Simulation summary

Calculations on Li3Mg in Pmm2 with r2SCAN+rVV10 yield an elongation of the equilibrium shape of 1.01, a flatness of the equilibrium shape of 1.005, a share of the equilibrium shape on its main form of face of 27 %, a mean surface energy of the equilibrium shape of 0.66 J/m², a formation energy of a 5 nm particle of 0.085 eV per atom and a sphericity of the equilibrium shape of 0.97.
With r²SCAN, we obtain for Sc7Ir2Te2 in Imm2 an elongation of the equilibrium shape of 1.54, a flatness of the equilibrium shape of 1.038, a share of the equilibrium shape on its main form of face of 43 %, a mean surface energy of the equilibrium shape of 0.95 J/m², a formation energy of a 5 nm particle of -0.805 eV per atom and a sphericity of the equilibrium shape of 0.91.
Calculations on Sr3In11 in Immm with r2SCAN+rVV10 yield an elongation of the equilibrium shape of 1.01, a flatness of the equilibrium shape of 1.01, a share of the equilibrium shape on its main form of face of 36 %, a mean surface energy of the equilibrium shape of 0.67 J/m², a formation energy of a 5 nm particle of -0.279 eV per atom and a sphericity of the equilibrium shape of 0.95.
Calculations on PtAu2Sn4 in C2/m with r2SCAN+rVV10 yield an elongation of the equilibrium shape of 1.01, a flatness of the equilibrium shape of 1.176, a share of the equilibrium shape on its main form of face of 18 %, a mean surface energy of the equilibrium shape of 1.01 J/m², a formation energy of a 5 nm particle of -0.088 eV per atom and a sphericity of the equilibrium shape of 0.95.
Calculations on Y2TiN3 in P-3m1 with r²SCAN yield an elongation of the equilibrium shape of 1.01, a flatness of the equilibrium shape of 1, a share of the equilibrium shape on its main form of face of 100 %, a mean surface energy of the equilibrium shape of 1.05 J/m², a formation energy of a 5 nm particle of -1.711 eV per atom and a sphericity of the equilibrium shape of 0.81.
With r²SCAN, we obtain for Hf3Al3C5 in P6_3/mmc an elongation of the equilibrium shape of 1, a flatness of the equilibrium shape of 1.21, a share of the equilibrium shape on its main form of face of 50 %, a mean surface energy of the equilibrium shape of 2.207 J/m² and a formation energy of a 5 nm particle of -0.489 eV per atom.
With r²SCAN, we obtain for Co4Ga3Ge in R3 an elongation of the equilibrium shape of 1.069, a flatness of the equilibrium shape of 1, a mean surface energy of the equilibrium shape of 1.62 J/m², a formation energy of a 5 nm particle of 0.037 eV per atom and a sphericity of the equilibrium shape of 0.96.
Calculations on barium tellurite in P2_1/m with r²SCAN yield an elongation of the equilibrium shape of 1.08, a flatness of the equilibrium shape of 1.596, a share of the equilibrium shape on its main form of face of 45 %, a mean surface energy of the equilibrium shape of 0.28 J/m², a formation energy of a 5 nm particle of -2.049 eV per atom and a sphericity of the equilibrium shape of 0.81.
Calculations on ZrTaN in P4/nmm with r2SCAN+rVV10 yield an elongation of the equilibrium shape of 1, a flatness of the equilibrium shape of 1.11, a share of the equilibrium shape on its main form of face of 36 %, a mean surface energy of the equilibrium shape of 2.394 J/m², a formation energy of a 5 nm particle of -1.032 eV per atom and a sphericity of the equilibrium shape of 0.88.
With r2SCAN+rVV10, we obtain for GdCoAl5 in P4/mmm an elongation of the equilibrium shape of 1, a flatness of the equilibrium shape of 1.217, a mean surface energy of the equilibrium shape of 1.76 J/m², a formation energy of a 5 nm particle of -0.201 eV per atom and a sphericity of the equilibrium shape of 0.96.
Calculations on pseudowollastonite-type strontium germanate in C2/c with r²SCAN yield an elongation of the equilibrium shape of 1.41, a flatness of the equilibrium shape of 1.1, a share of the equilibrium shape on its main form of face of 26 %, a mean surface energy of the equilibrium shape of 0.769 J/m², a formation energy of a 5 nm particle of -2.413 eV per atom and a sphericity of the equilibrium shape of 0.89.
With r2SCAN+rVV10, we obtain for Sc2InTe in P6_3/mmc (remark: with most of the surface rearranged) an elongation of the equilibrium shape of 1.46, a flatness of the equilibrium shape of 1, a mean surface energy of the equilibrium shape of 0.83 J/m², a formation energy of a 5 nm particle of -0.647 eV per atom, a sphericity of the equilibrium shape of 0.93 and a share of the equilibrium shape on {0001} of 1.2 %.
With r²SCAN, we obtain for Sc2ZrN in Immm an elongation of the equilibrium shape of 1.06, a flatness of the equilibrium shape of 1.14, a share of the equilibrium shape on its main form of face of 32 %, a mean surface energy of the equilibrium shape of 1.51 J/m², a formation energy of a 5 nm particle of -0.773 eV per atom and a sphericity of the equilibrium shape of 0.91.
Calculations on Li2Ni2C in P4/mmm with r2SCAN+rVV10 yield an elongation of the equilibrium shape of 1, a flatness of the equilibrium shape of 1.25, a share of the equilibrium shape on its main form of face of 30 %, a mean surface energy of the equilibrium shape of 1.38 J/m², a formation energy of a 5 nm particle of 0.086 eV per atom and a sphericity of the equilibrium shape of 0.92.
With r²SCAN, we obtain for Sc3AsS2 in Immm an elongation of the equilibrium shape of 1.02, a flatness of the equilibrium shape of 1.001, a mean surface energy of the equilibrium shape of 0.65 J/m², a formation energy of a 5 nm particle of -1.841 eV per atom and a sphericity of the equilibrium shape of 0.81.
Calculations on CdBiSb in C2/m with r2SCAN+rVV10 yield an elongation of the equilibrium shape of 1.15, a flatness of the equilibrium shape of 1.044, a share of the equilibrium shape on its main form of face of 36 %, a mean surface energy of the equilibrium shape of 0.36 J/m² and a formation energy of a 5 nm particle of 0.192 eV per atom.
Calculations on Sr6YAl(BO3)6 in R-3 with r²SCAN yield an elongation of the equilibrium shape of 1.128, a flatness of the equilibrium shape of 1, a share of the equilibrium shape on its main form of face of 45 %, a mean surface energy of the equilibrium shape of 1.04 J/m², a formation energy of a 5 nm particle of -3.046 eV per atom and a sphericity of the equilibrium shape of 0.92.
Calculations on NbMoB in Cmcm with r²SCAN yield an elongation of the equilibrium shape of 1, a flatness of the equilibrium shape of 1, a share of the equilibrium shape on its main form of face of 30 %, a mean surface energy of the equilibrium shape of 3.20 J/m², a formation energy of a 5 nm particle of -0.235 eV per atom and a sphericity of the equilibrium shape of 0.96.
Calculations on SrCu2S2 in I4_1/amd with r²SCAN (remark: with most of the surface rearranged) yield an elongation of the equilibrium shape of 1.1, a flatness of the equilibrium shape of 1, a share of the equilibrium shape on its main form of face of 37 %, a mean surface energy of the equilibrium shape of 0.47 J/m², a formation energy of a 5 nm particle of -0.993 eV per atom and a sphericity of the equilibrium shape of 0.92.
With r²SCAN, we obtain for β-Mn3Al9Si an elongation of the equilibrium shape of 1.059, a flatness of the equilibrium shape of 1, a share of the equilibrium shape on its main form of face of 31 %, a mean surface energy of the equilibrium shape of 1.47 J/m², a formation energy of a 5 nm particle of -0.073 eV per atom and a sphericity of the equilibrium shape of 0.97.
With r²SCAN, we obtain for ScHf in P-6m2 an elongation of the equilibrium shape of 1.04, a flatness of the equilibrium shape of 1, a mean surface energy of the equilibrium shape of 1.62 J/m², a formation energy of a 5 nm particle of 0.326 eV per atom and a sphericity of the equilibrium shape of 0.96.
Calculations on Zr4CuO2 in Cmcm with r2SCAN+rVV10 yield an elongation of the equilibrium shape of 1.01, a flatness of the equilibrium shape of 1.027, a share of the equilibrium shape on its main form of face of 23 %, a mean surface energy of the equilibrium shape of 1.98 J/m², a formation energy of a 5 nm particle of -1.503 eV per atom and a sphericity of the equilibrium shape of 0.95.
With r²SCAN, we obtain for Ba3Sr4O7 in Immm an elongation of the equilibrium shape of 1.06, a flatness of the equilibrium shape of 1, a share of the equilibrium shape on its main form of face of 68 %, a mean surface energy of the equilibrium shape of 0.478 J/m², a formation energy of a 5 nm particle of -2.762 eV per atom and a sphericity of the equilibrium shape of 0.81.
With r²SCAN, we obtain for NaCl-type strontium oxide an elongation of the equilibrium shape of 1, a flatness of the equilibrium shape of 1, a share of the equilibrium shape on its main form of face of 100 %, a mean surface energy of the equilibrium shape of 0.624 J/m², a formation energy of a 5 nm particle of -2.876 eV per atom and a sphericity of the equilibrium shape of 0.81.
Calculations on Cu7Si2 in P-3m1 with r²SCAN yield an elongation of the equilibrium shape of 1.02, a flatness of the equilibrium shape of 1, a mean surface energy of the equilibrium shape of 1.31 J/m², a formation energy of a 5 nm particle of 0.096 eV per atom and a sphericity of the equilibrium shape of 0.97.
Calculations on RbGd2CuS4 in Cmcm with r²SCAN yield an elongation of the equilibrium shape of 1.08, a flatness of the equilibrium shape of 1.04, a share of the equilibrium shape on its main form of face of 63 %, a mean surface energy of the equilibrium shape of 0.50 J/m², a formation energy of a 5 nm particle of -1.785 eV per atom and a sphericity of the equilibrium shape of 0.84.
With r²SCAN, we obtain for Sr2TaNb4O9 in P4/mmm an elongation of the equilibrium shape of 1, a flatness of the equilibrium shape of 1.115, a share of the equilibrium shape on its main form of face of 37 %, a mean surface energy of the equilibrium shape of 1.38 J/m², a formation energy of a 5 nm particle of -2.668 eV per atom and a sphericity of the equilibrium shape of 0.89.
With r²SCAN, we obtain for HfMoC2 in R3m an elongation of the equilibrium shape of 1.13, a flatness of the equilibrium shape of 1, a share of the equilibrium shape on its main form of face of 34 %, a mean surface energy of the equilibrium shape of 2.86 J/m², a formation energy of a 5 nm particle of -0.267 eV per atom and a sphericity of the equilibrium shape of 0.94.
Calculations on tetragonal thallium monoselenide in I4/mcm with r2SCAN+rVV10 yield an elongation of the equilibrium shape of 1.51, a flatness of the equilibrium shape of 1, a share of the equilibrium shape on its main form of face of 40 %, a mean surface energy of the equilibrium shape of 0.38 J/m², a formation energy of a 5 nm particle of -0.285 eV per atom and a sphericity of the equilibrium shape of 0.94.
Calculations on YAgSe2 in P2_12_12_1 with r2SCAN+rVV10 (remark: with most of the surface rearranged) yield an elongation of the equilibrium shape of 1.01, a flatness of the equilibrium shape of 1.01, a share of the equilibrium shape on its main form of face of 17 %, a mean surface energy of the equilibrium shape of 0.71 J/m², a formation energy of a 5 nm particle of -1.281 eV per atom and a sphericity of the equilibrium shape of 0.96.
Calculations on Ti2MoIn in P4/mmm with r²SCAN yield an elongation of the equilibrium shape of 1, a flatness of the equilibrium shape of 1.2, a share of the equilibrium shape on its main form of face of 23.4 %, a mean surface energy of the equilibrium shape of 2.01 J/m², a formation energy of a 5 nm particle of -0.016 eV per atom and a sphericity of the equilibrium shape of 0.95.
With r²SCAN, we obtain for LiEuAg2P2 in P-3m1 an elongation of the equilibrium shape of 1, a flatness of the equilibrium shape of 1.44, a share of the equilibrium shape on its main form of face of 48 %, a mean surface energy of the equilibrium shape of 0.70 J/m², a formation energy of a 5 nm particle of -0.551 eV per atom and a sphericity of the equilibrium shape of 0.87.